Calculated properties

| crystal | symmetry | case | theory | remark | result |
|---|---|---|---|---|---|
| B2 CoGa | Pm-3m | - | DFT-PBEsol | - | DOS within ~0.4 eV of E_F 0.623 states/eV per atom |
| rhombohedral K₂ScTlCl₆ | R3, rhombohedral | barium substitutional on potassium (site 1 of 2), 1 of 8 replaced | DFT-PBEsol | - | substitution energy -0.33 eV |
| SrAu10Al2 | P-1 | Pt substituting for Au (next to 2 Al, 7 Au and 1 Sr), 1 in 20 | DFT-r2SCAN | - | substitution energy -0.32 eV |
| monoclinic AuPS₂ | Pm, monoclinic | nanosheet, 1-layer-thick film | HSE06+D3 | doubtful | EA 3.65 eV |
| orthorhombic Pb₂Sn₂SeSTe₂ | Pmm2, orthorhombic | - | MS2 | - | calculated energy band gap 0.00 eV |
| Fe4Pt3Pd | P4/mmm | neutral Pd-on-Fe antisite, 32-atom cell, from the pure elements | r²SCAN+rVV10 | doubtful: it includes the strain energy of another functional's geometry | E_form 0.19 eV |
| hexagonal Zr₅Sn₃Si | P6₃/mcm, hexagonal | gallium substitutional on silicon, 1 of 4 replaced | DFT (LDA) | - | DOS within ~0.4 eV of E_F 0.618 states/eV per atom |
| KNa2NiO2 | I4/mmm | neutral K vacancy, 30-atom cell | DFT (LDA) | - | DOS within ~0.4 eV of E_F 0.462 states/eV per atom; spin polarisation near the Fermi level -97.21 %; net magnetic moment of the simulation cell (spin only) 6 μB; max. atomic spin moment m_s 0.871 μB |
| rhombohedral PbB₂ZrO₆ | R3̄, rhombohedral | bismuth substitutional on lead, 1 of 7 replaced | DFT-PBEsol | - | substitution energy 2.52 eV |
| (112̄0) trigonal LaZrPd₂Sb₂ surface | P3̄m1, trigonal | 9.1 Å thin film | TM | - | DOS within ~0.2 eV of E_F 0.720 states/eV per atom |
| (101̄0) trigonal Pb₆Se₅Te surface | P3̄m1, trigonal | 7.5 Å thin film | HSEsol | - | calculated minimum direct band gap 1.474 eV |
| cubic ZrMnZn₄ | F4̄3m, cubic | - | DFT-HSE06 | - | DOS within ~0.4 eV of E_F 0.457 states/eV per atom; spin polarisation near the Fermi level -41.90 %; max. atomic spin moment m_s 3.963 μB |
| orthorhombic CdHgSSe | Pmn2₁, orthorhombic | - | DFT-r2SCAN | - | m_h* (harmonic average over directions) 0.153 m0 |
| Sc2Se3 | Fddd | (001) surface, 17.1 Å film | DFT-r2SCAN | - | specific surface energy 0.49 J/m² |
| (112̄0) rhombohedral Y₂PTe surface | R3̄m, rhombohedral | 8.1 Å thin film | DFT-PBEsol | - | specific surface energy 1.21 J/m² |
| Mn4GaAl | Cmmm | (100) surface, 5.8 Å film | DFT-PBEsol | doubtful | specific surface energy 2.31 J/m² |